Computed values

| formula | symmetry | system | functional | remark | result | observed |
|---|---|---|---|---|---|---|
| ordered W₀.₅Mo₀.₅S₂ | P6̄m2, no. 187 | - | rev-vdW-DF2 | - | volume 18 Å³/atom | - |
| ordered PbGe₀.₅Si₂.₅ | Cm, no. 8 | on the lattice of Sn2GeSi5 | DFT-PBE | without LO-TO splitting | top optical phonon 434 cm-1 | - |
| Li₂CdSnSi₂ | R3m, no. 160 | - | DFT-PBEsol | - | volume 20 Å³/atom | - |
| InSbSTe₂ | R3m, no. 160 | - | PET-OMat-S (machine-learned potential) | without LO-TO splitting | top optical phonon 231 cm-1 | - |
| ordered MoSe₀.₅Te₁.₅ | P3m1, no. 156 | +2% uniaxial strain along [0001] | GW (G0W0@PBE) | - | calculated band gap 1.0 eV | - |
| InGa₂AlO₆ | R3, no. 146 | -0.5% biaxial strain in the (0001) plane | DFT-PBE | - | calculated band gap 2.4 eV | - |
| 8H-carborundum | P6₃mc, no. 186 | +1.5% uniaxial strain along [11-20], other dimensions held | hybrid DFT (HSE06) | - | calculated band gap 2.6 eV | unstrained SiC (8H, P63mc): band gap = 2.86 eV (indirect, exciton gap) |
| NiCuIn₂ | P2/m, no. 10 | on the lattice of NiAuIn2 | DFT (LDA) | - | density of states within about 0.4 eV of the Fermi level 0.409 states/eV per atom | - |
| HfSTe | - | ultrathin sheet, +2.25% biaxial strain in its plane | HSE06@PBE | - | calculated band gap 0.9 eV | - |
| ordered Sn₀.₅Ge₀.₅Te | R3̄m, no. 166 | - | DFT (r2SCAN) | - | volume 29 Å³/atom | - |
| InGaO₃ | Cm, no. 8 | -1% uniaxial strain along [010] | HSEsol | - | calculated smallest direct gap 2.859 eV | unstrained InGaO3 (β-Ga2O3 type, C2/m): band gap = 3.3 eV (approximate) |
| Y₂ScInN₄ | Cmme, no. 67 | - | DFT (LDA) | doubtful: it includes the strain energy of another functional's geometry | energy of formation -1.8 eV/atom | - |
| ZrTi₂N₃ | C2/c, no. 15 | - | PET-OMat-S (machine-learned potential) | - | shear modulus (Hill average) 131.1 GPa; Young's modulus (Hill average) 333.9 GPa; highest zone-centre vibration of the computed cell 614.8 cm⁻¹; energy relative to the Immm order 1.621 meV/atom; Poisson's ratio (Hill average) 0.273; longitudinal speed of sound in a polycrystal 8.359 km/s | - |
| Cu₃Zn₂ | R3̄m, no. 166 | - | DFT-PBE | - | density 8.197 g/cm³; mean distance to the nearest neighbour 2.588 Å; lattice constant a 2.645 Å; lattice constant c 32.23 Å; mean distance from the Cu site to its 12 nearest neighbours 2.614 Å | - |
| Ce2RuAlO6 | P4/mmm | at 2.5 GPa | DFT-PBEsol | - | calculated band gap 0.0 eV | - |
| cesium tribromogermanate (CsGeBr₃) | Pm3̄m, no. 221 | on the lattice of CsSnBr3 | DFT (r2SCAN) | - | mean distance to the nearest neighbour 3.151 Å; mean distance from the Ge site to its 6 nearest neighbours 2.910 Å | - |
| η-AuSn₄ | Ccce, no. 68 | +1.6% biaxial strain in the (010) plane | DFT-PBE | - | density of states within about 0.2 eV of the Fermi level 0.449 states/eV per atom; mean in-plane stress, positive in tension 0.802 GPa | - |
| CsKSnCl₆ | F4̄3m, no. 216 | -2.4% uniaxial strain along [001] | rev-vdW-DF2 | - | energy relative to the unstrained cell 0.797 meV/atom; uniaxial stress, positive in tension -0.350 GPa | - |
| Ge₃HfTi₂O₉ | P4/mmm, no. 123 | - | hybrid DFT (HSE06) | - | calculated band gap 2.3 eV | - |
| W₂Pt | Fm3̄m, no. 225 | - | DFT-PBEsol | without LO-TO splitting | top optical phonon 136 cm-1 | - |
| ordered Sn₀.₅Si₀.₅O₂ | I4₁md, no. 109 | - | AM05 | - | hole mass (harmonic mean over directions) 1.394 m_e | - |
| Ti₄Co₅Ni | P4/mmm, no. 123 | - | DFT-PBE | doubtful: it includes the strain energy of another functional's geometry | energy of formation -0.3 eV/atom | - |
| Rb₂PbSnF₆ | P4/mmm, no. 123 | - | DFT-PBEsol | - | hole mass (harmonic mean over directions) 0.263 m_e | - |
| InCuO | P2/c, no. 13 | +1.5% uniaxial strain along [100] | DFT-PBEsol | - | lattice constant a 4.802 Å; lattice constant b 6.642 Å; lattice constant c 6.557 Å; density 6.356 g/cm³; mean distance to the nearest neighbour 1.977 Å; shortest distance from Cu to its first shell of neighbours 1.805 Å | - |